* Ta5Pt3 (Cmmm): r²SCAN absorption cross section per unit volume of a small sphere in water from 400 to 700 nm 15 μm²/μm³, absorption cross section per unit volume of a small sphere in water from 700 to 1350 nm 3.5 μm²/μm³
* Ba3ZrRu2O9 (P63/mmc): r²SCAN absorption cross section per unit volume of a small sphere in water from 400 to 700 nm 7.5 μm²/μm³, absorption cross section per unit volume of a small sphere in water from 700 to 1350 nm 4.2 μm²/μm³
* W₂Ir₅Pd intermetallic (#38): r²SCAN absorption cross section per unit volume of a small sphere in water from 400 to 700 nm 6.5 μm²/μm³, absorption cross section per unit volume of a small sphere in water from 700 to 1350 nm 3.4 μm²/μm³
* Ta₄Ir₅Al intermetallic (#47): r²SCAN absorption cross section per unit volume of a small sphere in water from 400 to 700 nm 10 μm²/μm³, absorption cross section per unit volume of a small sphere in water from 700 to 1350 nm 7.0 μm²/μm³
* YSc₃Rh₂ intermetallic (#26): r²SCAN absorption cross section per unit volume of a small sphere in water from 400 to 700 nm 15 μm²/μm³, absorption cross section per unit volume of a small sphere in water from 700 to 1350 nm 5.5 μm²/μm³
* Hf3As (C2/c): r²SCAN absorption cross section per unit volume of a small sphere in water from 400 to 700 nm 15 μm²/μm³, absorption cross section per unit volume of a small sphere in water from 700 to 1350 nm 4.8 μm²/μm³
* Sr₂Pt₄GaSn₃ intermetallic (#115): r²SCAN absorption cross section per unit volume of a small sphere in water from 400 to 700 nm 30 μm²/μm³, absorption cross section per unit volume of a small sphere in water from 700 to 1350 nm 5.5 μm²/μm³
* MgPd₅Pt₆ intermetallic (#71): r²SCAN absorption cross section per unit volume of a small sphere in water from 400 to 700 nm 13 μm²/μm³, absorption cross section per unit volume of a small sphere in water from 700 to 1350 nm 2.5 μm²/μm³